Relaxed structures from a DFT study of the reaction Te (adatom) + Si (top layer) → Te (top layer) + Si (adatom) (incorporation of an adatom) on clean Si(001)-2×1, strained by +3.0% in its plane

They can include metastable forms and reference structures, such as a clean host or a free molecule. Learned potentials proposed many of the starting structures, and made any amorphous part.

A slab (H32Si112Te), relaxed in r2SCAN+rVV10 with the first 64 atoms held:
145
Lattice="15.836 0 0 0 15.836 0 0 0 22.5" pbc="T T F"
H 1.98 0.826 6
H 5.939 0.826 6
H 9.898 0.826 6
H 13.857 0.826 6
H 1.98 3.134 6
H 5.939 3.134 6
H 9.898 3.134 6
H 13.857 3.134 6
H 1.98 4.785 6
H 5.939 4.785 6
H 9.898 4.785 6
H 13.857 4.785 6
H 1.98 7.093 6
H 5.939 7.093 6
H 9.898 7.093 6
H 13.857 7.093 6
H 1.98 8.743 6
H 5.939 8.743 6
H 9.898 8.743 6
H 13.857 8.743 6
H 1.98 11.052 6
H 5.939 11.052 6
H 9.898 11.052 6
H 13.857 11.052 6
H 1.98 12.703 6
H 5.939 12.703 6
H 9.898 12.703 6
H 13.857 12.703 6
H 1.98 15.011 6
H 5.939 15.011 6
H 9.898 15.011 6
H 13.857 15.011 6
Si 1.98 1.98 6.943
Si 5.939 1.98 6.943
Si 9.898 1.98 6.943
Si 13.857 1.98 6.943
Si 1.98 5.939 6.943
Si 5.939 5.939 6.943
Si 9.898 5.939 6.943
Si 13.857 5.939 6.943
Si 1.98 9.898 6.943
Si 5.939 9.898 6.943
Si 9.898 9.898 6.943
Si 13.857 9.898 6.943
Si 1.98 13.857 6.943
Si 5.939 13.857 6.943
Si 9.898 13.857 6.943
Si 13.857 13.857 6.943
Si 0 1.98 8.273
Si 3.959 1.98 8.273
Si 7.918 1.98 8.273
Si 11.877 1.98 8.273
Si 0 5.939 8.273
Si 3.959 5.939 8.273
Si 7.918 5.939 8.273
Si 11.877 5.939 8.273
Si 0 9.898 8.273
Si 3.959 9.898 8.273
Si 7.918 9.898 8.273
Si 11.877 9.898 8.273
Si 0 13.857 8.273
Si 3.959 13.857 8.273
Si 7.918 13.857 8.273
Si 11.877 13.857 8.273
Si 7.903 0 9.596
Si 3.965 3.967 9.615
Si 7.874 3.961 9.599
Si 11.91 3.965 9.614
Si 15.805 3.965 9.613
Si 4.002 7.917 9.607
Si 7.903 7.916 9.587
Si 11.913 7.909 9.57
Si 15.824 7.923 9.6
Si 3.977 11.879 9.6
Si 7.873 11.876 9.591
Si 11.876 11.888 9.582
Si 15.788 11.877 9.591
Si 3.987 15.826 9.623
Si 11.935 15.831 9.595
Si 15.825 15.827 9.613
Si 9.928 0 10.817
Si 9.883 3.971 10.835
Si 9.921 7.916 10.809
Si 1.957 11.853 10.829
Si 9.873 11.868 10.832
Si 1.958 4.005 10.885
Si 1.998 7.931 10.861
Si 1.982 15.795 10.903
Si 5.925 3.956 11.023
Si 5.974 7.912 11.009
Si 13.847 7.902 10.971
Si 5.932 11.876 11.011
Si 13.813 11.9 10.976
Si 5.963 15.834 11.021
Si 13.882 15.823 11.03
Si 13.863 3.984 11.053
Si 1.986 2 12.135
Si 9.906 1.979 12.103
Si 9.918 5.959 12.108
Si 2.035 9.907 12.129
Si 9.921 9.878 12.1
Si 9.903 13.858 12.101
Si 1.985 5.98 12.198
Si 1.959 13.778 12.172
Si 13.77 9.9 12.262
Si 5.949 1.972 12.403
Si 13.838 1.972 12.397
Si 5.945 5.943 12.396
Si 13.864 5.987 12.439
Si 5.978 9.893 12.376
Si 13.842 13.838 12.422
Si 5.969 13.85 12.394
Si 0.015 9.888 13.377
Si 8.072 5.802 13.54
Si 8.087 10.04 13.54
Si 3.853 1.903 13.613
Si 11.749 1.884 13.624
Si 0.097 1.975 13.59
Si 8.047 2.063 13.607
Si 3.882 6.086 13.63
Si 11.752 6.068 13.633
Si 3.925 9.75 13.606
Si 11.764 9.788 13.612
Si 8.054 13.763 13.617
Si 3.884 13.9 13.614
Si 11.745 13.951 13.622
Si 0.115 6.143 13.723
Si 0.075 13.686 13.706
Si 0.941 4.032 14.344
Si 10.884 3.981 14.292
Si 3.127 11.809 14.297
Si 10.884 11.86 14.29
Si 1.048 15.746 14.274
Si 8.932 15.834 14.331
Si 3.193 3.992 14.433
Si 1.02 8.137 14.791
Si 0.814 11.675 14.798
Si 8.656 3.958 14.917
Si 8.657 11.872 14.938
Si 3.257 15.807 14.905
Si 11.156 -0.001 14.978
Te 8.586 7.922 15.045
Si 3.402 7.94 15.063
Si 11.329 7.936 15.137
Si 15.483 9.821 15.743

A slab (H32Si112Te), relaxed in r2SCAN+rVV10 with the first 64 atoms held:
145
Lattice="15.836 0 0 0 15.836 0 0 0 22.5" pbc="T T F"
H 1.98 0.826 6
H 5.939 0.826 6
H 9.898 0.826 6
H 13.857 0.826 6
H 1.98 3.134 6
H 5.939 3.134 6
H 9.898 3.134 6
H 13.857 3.134 6
H 1.98 4.785 6
H 5.939 4.785 6
H 9.898 4.785 6
H 13.857 4.785 6
H 1.98 7.093 6
H 5.939 7.093 6
H 9.898 7.093 6
H 13.857 7.093 6
H 1.98 8.743 6
H 5.939 8.743 6
H 9.898 8.743 6
H 13.857 8.743 6
H 1.98 11.052 6
H 5.939 11.052 6
H 9.898 11.052 6
H 13.857 11.052 6
H 1.98 12.703 6
H 5.939 12.703 6
H 9.898 12.703 6
H 13.857 12.703 6
H 1.98 15.011 6
H 5.939 15.011 6
H 9.898 15.011 6
H 13.857 15.011 6
Si 1.98 1.98 6.943
Si 5.939 1.98 6.943
Si 9.898 1.98 6.943
Si 13.857 1.98 6.943
Si 1.98 5.939 6.943
Si 5.939 5.939 6.943
Si 9.898 5.939 6.943
Si 13.857 5.939 6.943
Si 1.98 9.898 6.943
Si 5.939 9.898 6.943
Si 9.898 9.898 6.943
Si 13.857 9.898 6.943
Si 1.98 13.857 6.943
Si 5.939 13.857 6.943
Si 9.898 13.857 6.943
Si 13.857 13.857 6.943
Si 0 1.98 8.273
Si 3.959 1.98 8.273
Si 7.918 1.98 8.273
Si 11.877 1.98 8.273
Si 0 5.939 8.273
Si 3.959 5.939 8.273
Si 7.918 5.939 8.273
Si 11.877 5.939 8.273
Si 0 9.898 8.273
Si 3.959 9.898 8.273
Si 7.918 9.898 8.273
Si 11.877 9.898 8.273
Si 0 13.857 8.273
Si 3.959 13.857 8.273
Si 7.918 13.857 8.273
Si 11.877 13.857 8.273
Si 7.912 0.003 9.603
Si 11.937 -0.001 9.599
Si 3.955 3.97 9.581
Si 7.873 3.961 9.597
Si 11.901 3.961 9.598
Si 15.781 3.961 9.587
Si 4.016 7.917 9.598
Si 7.899 7.909 9.607
Si 11.917 7.908 9.616
Si 15.819 7.919 9.599
Si 3.986 11.883 9.613
Si 7.88 11.878 9.618
Si 11.88 11.883 9.62
Si 15.779 11.876 9.595
Si 4.002 15.827 9.575
Si 15.826 15.833 9.594
Si 9.886 3.944 10.832
Si 1.944 3.961 10.819
Si 2.009 7.922 10.82
Si 1.95 11.881 10.821
Si 2.012 15.833 10.815
Si 9.937 15.825 10.843
Si 9.902 7.88 10.865
Si 9.869 11.89 10.89
Si 5.893 3.984 10.981
Si 13.847 3.959 11.016
Si 5.962 7.921 11.037
Si 13.881 7.921 11.032
Si 13.836 11.878 11.028
Si 5.938 15.816 10.982
Si 13.896 15.827 11.02
Si 5.934 11.905 11.058
Si 1.99 1.978 12.096
Si 9.969 1.972 12.109
Si 1.976 5.942 12.1
Si 1.978 9.901 12.105
Si 9.906 9.87 12.131
Si 1.985 13.859 12.108
Si 9.881 5.882 12.163
Si 9.889 13.882 12.19
Si 5.858 1.983 12.272
Si 13.904 1.979 12.382
Si 5.907 5.933 12.419
Si 13.871 5.933 12.403
Si 5.922 9.903 12.421
Si 13.849 9.9 12.415
Si 13.864 13.854 12.413
Si 5.961 13.901 12.457
Si 7.95 1.988 13.362
Si 11.841 1.838 13.607
Si 3.842 1.88 13.606
Si 0.147 2.073 13.608
Si 0.132 5.838 13.621
Si 8.013 5.76 13.622
Si 3.815 6.043 13.626
Si 11.779 6.027 13.633
Si 3.822 9.806 13.628
Si 11.747 9.786 13.633
Si 0.123 9.999 13.62
Si 8.053 10.051 13.557
Si 0.131 13.764 13.619
Si 3.837 13.974 13.625
Si 11.785 13.987 13.641
Si 8.058 13.982 13.721
Si 1.025 -0.001 14.329
Si 11.023 3.909 14.27
Si 2.958 3.953 14.319
Si 1.004 7.922 14.331
Si 2.957 11.894 14.332
Si 10.937 11.899 14.3
Si 8.908 0.192 14.774
Si 8.71 3.772 14.791
Si 8.705 11.946 14.79
Si 3.252 0.014 14.986
Si 0.735 3.952 14.969
Si 3.228 7.924 14.987
Si 0.731 11.882 14.97
Si 11.289 0.025 15.063
Te 8.59 7.896 15.08
Si 11.321 7.902 15.129
Si 7.559 1.888 15.736

A slab (H32Si112Te), relaxed in r2SCAN+rVV10 with the first 64 atoms held:
145
Lattice="15.836 0 0 0 15.836 0 0 0 22.5" pbc="T T F"
H 1.98 0.826 6
H 5.939 0.826 6
H 9.898 0.826 6
H 13.857 0.826 6
H 1.98 3.134 6
H 5.939 3.134 6
H 9.898 3.134 6
H 13.857 3.134 6
H 1.98 4.785 6
H 5.939 4.785 6
H 9.898 4.785 6
H 13.857 4.785 6
H 1.98 7.093 6
H 5.939 7.093 6
H 9.898 7.093 6
H 13.857 7.093 6
H 1.98 8.743 6
H 5.939 8.743 6
H 9.898 8.743 6
H 13.857 8.743 6
H 1.98 11.052 6
H 5.939 11.052 6
H 9.898 11.052 6
H 13.857 11.052 6
H 1.98 12.703 6
H 5.939 12.703 6
H 9.898 12.703 6
H 13.857 12.703 6
H 1.98 15.011 6
H 5.939 15.011 6
H 9.898 15.011 6
H 13.857 15.011 6
Si 1.98 1.98 6.943
Si 5.939 1.98 6.943
Si 9.898 1.98 6.943
Si 13.857 1.98 6.943
Si 1.98 5.939 6.943
Si 5.939 5.939 6.943
Si 9.898 5.939 6.943
Si 13.857 5.939 6.943
Si 1.98 9.898 6.943
Si 5.939 9.898 6.943
Si 9.898 9.898 6.943
Si 13.857 9.898 6.943
Si 1.98 13.857 6.943
Si 5.939 13.857 6.943
Si 9.898 13.857 6.943
Si 13.857 13.857 6.943
Si 0 1.98 8.273
Si 3.959 1.98 8.273
Si 7.918 1.98 8.273
Si 11.877 1.98 8.273
Si 0 5.939 8.273
Si 3.959 5.939 8.273
Si 7.918 5.939 8.273
Si 11.877 5.939 8.273
Si 0 9.898 8.273
Si 3.959 9.898 8.273
Si 7.918 9.898 8.273
Si 11.877 9.898 8.273
Si 0 13.857 8.273
Si 3.959 13.857 8.273
Si 7.918 13.857 8.273
Si 11.877 13.857 8.273
Si 3.984 0.001 9.607
Si 7.873 -0.001 9.607
Si 11.898 0 9.595
Si 15.786 0.003 9.59
Si 4.009 3.957 9.589
Si 7.9 3.96 9.6
Si 11.923 3.962 9.605
Si 15.815 3.959 9.604
Si 3.974 7.921 9.597
Si 7.882 7.917 9.61
Si 11.905 7.913 9.596
Si 15.789 7.92 9.585
Si 4.01 11.878 9.592
Si 7.898 11.875 9.603
Si 11.912 11.874 9.613
Si 15.813 11.876 9.605
Si 1.952 0.003 10.82
Si 9.888 -0.001 10.835
Si 2.007 3.959 10.82
Si 9.913 3.975 10.838
Si 1.95 7.921 10.82
Si 9.901 7.886 10.844
Si 2.006 11.879 10.821
Si 9.901 11.846 10.859
Si 5.925 0.002 11.049
Si 13.839 0.008 11.015
Si 5.951 3.955 11.013
Si 13.873 3.972 11.037
Si 5.914 7.929 11.02
Si 13.853 7.923 11.006
Si 5.951 11.885 11.024
Si 13.867 11.87 11.039
Si 1.979 1.981 12.105
Si 9.878 1.99 12.093
Si 1.973 5.94 12.102
Si 9.921 5.924 12.145
Si 1.974 9.9 12.105
Si 9.911 9.854 12.127
Si 9.858 13.847 12.125
Si 1.977 13.86 12.104
Si 5.944 1.995 12.426
Si 13.864 1.981 12.411
Si 5.891 5.943 12.373
Si 13.857 5.966 12.401
Si 5.917 9.906 12.407
Si 13.848 9.88 12.414
Si 5.937 13.85 12.43
Si 13.875 13.87 12.394
Si 7.999 5.851 13.521
Si 0.129 1.882 13.624
Si 8.073 1.932 13.609
Si 11.739 2.024 13.596
Si 3.831 2.085 13.625
Si 3.818 5.836 13.618
Si 0.12 6.044 13.611
Si 11.77 6.016 13.62
Si 0.12 9.794 13.616
Si 3.821 10.003 13.624
Si 8.048 9.991 13.551
Si 3.825 13.76 13.62
Si 11.775 13.844 13.591
Si 8.036 13.857 13.645
Si 0.13 13.965 13.621
Si 11.76 9.723 13.652
Si 2.949 0.006 14.328
Si 10.772 0.009 14.32
Si 1.003 3.966 14.323
Si 2.949 7.919 14.327
Si 10.842 11.789 14.272
Si 0.993 11.877 14.322
Si 11.175 4.014 14.75
Si 8.609 3.947 14.78
Si 8.623 11.879 14.838
Si 8.565 15.828 14.9
Si 0.723 0.005 14.99
Si 3.227 3.962 14.988
Si 0.725 7.917 14.972
Si 3.215 11.883 14.977
Te 8.606 7.883 15.098
Si 11.325 7.851 15.154
Si 9.893 4.938 16.416

A slab (H32Si112Te), relaxed in r2SCAN+rVV10 with the first 64 atoms held:
145
Lattice="15.836 0 0 0 15.836 0 0 0 22.5" pbc="T T F"
H 1.98 0.826 6
H 5.939 0.826 6
H 9.898 0.826 6
H 13.857 0.826 6
H 1.98 3.134 6
H 5.939 3.134 6
H 9.898 3.134 6
H 13.857 3.134 6
H 1.98 4.785 6
H 5.939 4.785 6
H 9.898 4.785 6
H 13.857 4.785 6
H 1.98 7.093 6
H 5.939 7.093 6
H 9.898 7.093 6
H 13.857 7.093 6
H 1.98 8.743 6
H 5.939 8.743 6
H 9.898 8.743 6
H 13.857 8.743 6
H 1.98 11.052 6
H 5.939 11.052 6
H 9.898 11.052 6
H 13.857 11.052 6
H 1.98 12.703 6
H 5.939 12.703 6
H 9.898 12.703 6
H 13.857 12.703 6
H 1.98 15.011 6
H 5.939 15.011 6
H 9.898 15.011 6
H 13.857 15.011 6
Si 1.98 1.98 6.943
Si 5.939 1.98 6.943
Si 9.898 1.98 6.943
Si 13.857 1.98 6.943
Si 1.98 5.939 6.943
Si 5.939 5.939 6.943
Si 9.898 5.939 6.943
Si 13.857 5.939 6.943
Si 1.98 9.898 6.943
Si 5.939 9.898 6.943
Si 9.898 9.898 6.943
Si 13.857 9.898 6.943
Si 1.98 13.857 6.943
Si 5.939 13.857 6.943
Si 9.898 13.857 6.943
Si 13.857 13.857 6.943
Si 0 1.98 8.273
Si 3.959 1.98 8.273
Si 7.918 1.98 8.273
Si 11.877 1.98 8.273
Si 0 5.939 8.273
Si 3.959 5.939 8.273
Si 7.918 5.939 8.273
Si 11.877 5.939 8.273
Si 0 9.898 8.273
Si 3.959 9.898 8.273
Si 7.918 9.898 8.273
Si 11.877 9.898 8.273
Si 0 13.857 8.273
Si 3.959 13.857 8.273
Si 7.918 13.857 8.273
Si 11.877 13.857 8.273
Si 3.985 0.002 9.6
Si 7.881 0.001 9.608
Si 15.813 0.011 9.566
Si 4.003 3.96 9.587
Si 7.902 3.953 9.613
Si 11.911 3.953 9.623
Si 15.803 3.957 9.612
Si 3.978 7.915 9.607
Si 7.89 7.921 9.621
Si 11.907 7.921 9.601
Si 15.775 7.923 9.602
Si 3.996 11.874 9.58
Si 7.884 11.875 9.597
Si 11.905 11.883 9.614
Si 15.82 11.868 9.59
Si 11.914 15.834 9.582
Si 1.961 0.004 10.817
Si 2.002 3.962 10.82
Si 1.947 7.919 10.824
Si 2.001 11.874 10.818
Si 9.91 15.81 10.821
Si 9.904 3.944 10.887
Si 9.914 7.938 10.858
Si 9.879 11.863 10.855
Si 13.88 0.029 10.96
Si 5.942 3.958 11.014
Si 5.924 7.914 11.041
Si 13.832 7.939 11.045
Si 5.927 11.869 10.999
Si 13.883 11.853 11.007
Si 5.922 15.832 11.034
Si 13.857 3.962 11.063
Si 1.981 1.982 12.1
Si 1.973 5.938 12.108
Si 9.924 5.955 12.142
Si 1.966 9.899 12.109
Si 1.967 13.858 12.095
Si 9.838 13.855 12.128
Si 9.933 1.916 12.156
Si 9.925 9.907 12.163
Si 13.935 13.882 12.269
Si 13.873 1.95 12.421
Si 5.908 1.989 12.404
Si 5.92 5.923 12.419
Si 13.842 5.961 12.432
Si 5.916 9.906 12.402
Si 5.881 13.835 12.386
Si 13.807 9.916 12.459
Si 11.857 13.877 13.382
Si 8.038 10.064 13.533
Si 0.137 1.875 13.619
Si 8.006 2.022 13.607
Si 3.819 2.084 13.627
Si 3.82 5.836 13.63
Si 8.059 5.802 13.559
Si 0.119 6.043 13.625
Si 0.104 9.801 13.617
Si 3.818 10.006 13.621
Si 3.803 13.748 13.611
Si 7.938 13.69 13.617
Si 0.113 13.959 13.601
Si 11.801 1.843 13.696
Si 11.753 6.083 13.672
Si 11.708 9.944 13.734
Si 0.997 3.962 14.333
Si 10.922 3.964 14.333
Si 2.95 7.923 14.329
Si 0.983 11.878 14.318
Si 8.754 15.747 14.33
Si 2.942 15.834 14.319
Si 10.897 12.037 14.751
Si 11.079 15.649 14.813
Si 8.682 3.921 14.869
Si 3.223 3.959 14.991
Si 0.726 7.925 14.972
Si 3.207 11.881 14.98
Si 8.513 11.864 15.017
Si 0.718 15.827 14.97
Te 8.563 7.938 15.054
Si 11.303 7.984 15.16
Si 12.214 13.737 15.751

A slab (H32Si112Te), relaxed in r2SCAN+rVV10 with the first 64 atoms held:
145
Lattice="15.836 0 0 0 15.836 0 0 0 22.5" pbc="T T F"
H 1.98 0.826 6
H 5.939 0.826 6
H 9.898 0.826 6
H 13.857 0.826 6
H 1.98 3.134 6
H 5.939 3.134 6
H 9.898 3.134 6
H 13.857 3.134 6
H 1.98 4.785 6
H 5.939 4.785 6
H 9.898 4.785 6
H 13.857 4.785 6
H 1.98 7.093 6
H 5.939 7.093 6
H 9.898 7.093 6
H 13.857 7.093 6
H 1.98 8.743 6
H 5.939 8.743 6
H 9.898 8.743 6
H 13.857 8.743 6
H 1.98 11.052 6
H 5.939 11.052 6
H 9.898 11.052 6
H 13.857 11.052 6
H 1.98 12.703 6
H 5.939 12.703 6
H 9.898 12.703 6
H 13.857 12.703 6
H 1.98 15.011 6
H 5.939 15.011 6
H 9.898 15.011 6
H 13.857 15.011 6
Si 1.98 1.98 6.943
Si 5.939 1.98 6.943
Si 9.898 1.98 6.943
Si 13.857 1.98 6.943
Si 1.98 5.939 6.943
Si 5.939 5.939 6.943
Si 9.898 5.939 6.943
Si 13.857 5.939 6.943
Si 1.98 9.898 6.943
Si 5.939 9.898 6.943
Si 9.898 9.898 6.943
Si 13.857 9.898 6.943
Si 1.98 13.857 6.943
Si 5.939 13.857 6.943
Si 9.898 13.857 6.943
Si 13.857 13.857 6.943
Si 0 1.98 8.273
Si 3.959 1.98 8.273
Si 7.918 1.98 8.273
Si 11.877 1.98 8.273
Si 0 5.939 8.273
Si 3.959 5.939 8.273
Si 7.918 5.939 8.273
Si 11.877 5.939 8.273
Si 0 9.898 8.273
Si 3.959 9.898 8.273
Si 7.918 9.898 8.273
Si 11.877 9.898 8.273
Si 0 13.857 8.273
Si 3.959 13.857 8.273
Si 7.918 13.857 8.273
Si 11.877 13.857 8.273
Si 4.011 0.004 9.587
Si 15.819 0.002 9.598
Si 3.976 3.959 9.604
Si 7.872 3.962 9.606
Si 11.891 3.959 9.606
Si 15.778 3.96 9.594
Si 4.013 7.918 9.595
Si 7.896 7.915 9.593
Si 11.937 7.917 9.594
Si 15.817 7.92 9.603
Si 3.971 11.875 9.601
Si 7.873 11.875 9.604
Si 11.896 11.88 9.603
Si 15.775 11.878 9.595
Si 7.909 15.834 9.608
Si 11.925 15.831 9.607
Si 2.01 0.003 10.817
Si 1.947 3.96 10.821
Si 9.874 3.964 10.848
Si 2.009 7.92 10.822
Si 9.919 7.909 10.802
Si 1.944 11.878 10.821
Si 9.88 11.869 10.84
Si 9.923 15.809 10.858
Si 5.953 0.012 11.01
Si 13.884 0.006 11.027
Si 5.92 3.956 11.037
Si 13.836 3.964 11.029
Si 5.961 7.916 11.025
Si 13.878 7.924 11.04
Si 5.916 11.884 11.026
Si 13.834 11.885 11.034
Si 1.981 1.981 12.105
Si 9.908 1.971 12.123
Si 1.979 5.941 12.105
Si 9.916 5.957 12.115
Si 1.976 9.899 12.108
Si 9.938 9.87 12.081
Si 1.974 13.861 12.101
Si 9.921 13.825 12.159
Si 5.937 1.972 12.42
Si 13.862 1.986 12.408
Si 5.927 5.942 12.42
Si 13.851 5.94 12.417
Si 5.923 9.896 12.408
Si 13.836 9.91 12.422
Si 5.903 13.879 12.386
Si 13.859 13.871 12.414
Si 8.089 9.959 13.511
Si 3.83 1.879 13.624
Si 11.771 1.878 13.622
Si 8.046 2.041 13.624
Si 0.127 2.079 13.618
Si 0.124 5.843 13.618
Si 8.068 5.794 13.551
Si 3.824 6.04 13.628
Si 11.756 6.07 13.641
Si 3.825 9.8 13.629
Si 11.714 9.804 13.619
Si 0.116 10.001 13.62
Si 0.125 13.765 13.616
Si 7.982 13.809 13.605
Si 11.769 13.902 13.64
Si 3.819 13.967 13.616
Si 1.01 0.004 14.33
Si 2.951 3.957 14.332
Si 10.908 3.972 14.299
Si 1.002 7.923 14.33
Si 2.951 11.885 14.328
Si 8.961 15.817 14.361
Si 11.203 11.856 14.744
Si 8.615 11.879 14.81
Si 8.677 3.946 14.9
Si 3.235 0.003 14.99
Si 0.725 3.961 14.972
Si 3.227 7.92 14.987
Si 0.727 11.883 14.97
Si 11.188 15.82 14.977
Te 8.605 7.919 15.076
Si 11.354 7.946 15.147
Si 9.969 12.791 16.435

A slab (H32Si112Te), relaxed in r2SCAN+rVV10 with the first 64 atoms held:
145
Lattice="15.836 0 0 0 15.836 0 0 0 22.5" pbc="T T F"
H 1.98 0.826 6
H 5.939 0.826 6
H 9.898 0.826 6
H 13.857 0.826 6
H 1.98 3.134 6
H 5.939 3.134 6
H 9.898 3.134 6
H 13.857 3.134 6
H 1.98 4.785 6
H 5.939 4.785 6
H 9.898 4.785 6
H 13.857 4.785 6
H 1.98 7.093 6
H 5.939 7.093 6
H 9.898 7.093 6
H 13.857 7.093 6
H 1.98 8.743 6
H 5.939 8.743 6
H 9.898 8.743 6
H 13.857 8.743 6
H 1.98 11.052 6
H 5.939 11.052 6
H 9.898 11.052 6
H 13.857 11.052 6
H 1.98 12.703 6
H 5.939 12.703 6
H 9.898 12.703 6
H 13.857 12.703 6
H 1.98 15.011 6
H 5.939 15.011 6
H 9.898 15.011 6
H 13.857 15.011 6
Si 1.98 1.98 6.943
Si 5.939 1.98 6.943
Si 9.898 1.98 6.943
Si 13.857 1.98 6.943
Si 1.98 5.939 6.943
Si 5.939 5.939 6.943
Si 9.898 5.939 6.943
Si 13.857 5.939 6.943
Si 1.98 9.898 6.943
Si 5.939 9.898 6.943
Si 9.898 9.898 6.943
Si 13.857 9.898 6.943
Si 1.98 13.857 6.943
Si 5.939 13.857 6.943
Si 9.898 13.857 6.943
Si 13.857 13.857 6.943
Si 0 1.98 8.273
Si 3.959 1.98 8.273
Si 7.918 1.98 8.273
Si 11.877 1.98 8.273
Si 0 5.939 8.273
Si 3.959 5.939 8.273
Si 7.918 5.939 8.273
Si 11.877 5.939 8.273
Si 0 9.898 8.273
Si 3.959 9.898 8.273
Si 7.918 9.898 8.273
Si 11.877 9.898 8.273
Si 0 13.857 8.273
Si 3.959 13.857 8.273
Si 7.918 13.857 8.273
Si 11.877 13.857 8.273
Si 4.017 0 9.594
Si 7.899 0.002 9.599
Si 11.93 0.001 9.597
Si 15.822 -0.001 9.601
Si 3.973 3.961 9.597
Si 7.878 3.957 9.614
Si 11.888 3.956 9.61
Si 15.782 3.962 9.588
Si 4.013 7.919 9.593
Si 7.899 7.919 9.598
Si 11.933 7.919 9.598
Si 15.817 7.918 9.604
Si 3.977 11.878 9.604
Si 7.87 11.874 9.603
Si 11.896 11.874 9.599
Si 15.779 11.878 9.595
Si 2.013 0.001 10.82
Si 1.947 3.962 10.818
Si 2.009 7.92 10.821
Si 9.922 7.915 10.818
Si 1.948 11.879 10.822
Si 9.882 11.856 10.831
Si 9.92 15.834 10.822
Si 9.881 3.945 10.876
Si 5.957 0.007 11.029
Si 13.88 0.005 11.027
Si 5.911 3.962 11.024
Si 13.84 3.972 11.015
Si 5.956 7.923 11.024
Si 13.877 7.92 11.039
Si 5.92 11.886 11.039
Si 13.832 11.875 11.028
Si 1.98 1.982 12.102
Si 1.973 5.941 12.104
Si 9.902 5.954 12.114
Si 1.974 9.899 12.106
Si 9.9 9.875 12.112
Si 1.98 13.858 12.107
Si 9.877 13.851 12.08
Si 9.874 1.94 12.154
Si 5.923 1.989 12.408
Si 13.883 1.998 12.389
Si 5.917 5.947 12.405
Si 13.844 5.935 12.42
Si 5.92 9.896 12.415
Si 13.845 9.903 12.421
Si 5.945 13.871 12.426
Si 13.86 13.859 12.411
Si 8.047 5.789 13.537
Si 3.827 1.884 13.617
Si 11.799 1.934 13.606
Si 8.01 2.013 13.622
Si 0.132 2.086 13.616
Si 0.119 5.84 13.619
Si 3.821 6.041 13.624
Si 11.737 6.044 13.639
Si 3.821 9.802 13.627
Si 11.74 9.773 13.637
Si 0.12 10 13.621
Si 8.053 10.033 13.554
Si 0.127 13.761 13.624
Si 8.077 13.804 13.599
Si 11.728 13.88 13.58
Si 3.833 13.961 13.625
Si 1.004 0.006 14.329
Si 2.945 3.96 14.33
Si 10.835 3.974 14.305
Si 0.998 7.92 14.331
Si 10.827 11.831 14.313
Si 2.949 11.885 14.334
Si 8.58 15.83 14.763
Si 11.135 15.83 14.805
Si 8.608 3.941 14.91
Si 8.604 11.892 14.923
Si 3.229 0.007 14.978
Si 0.72 3.963 14.981
Si 3.223 7.92 14.983
Si 0.722 11.879 14.98
Te 8.568 7.909 15.051
Si 11.299 7.909 15.141
Si 9.826 0.893 16.471
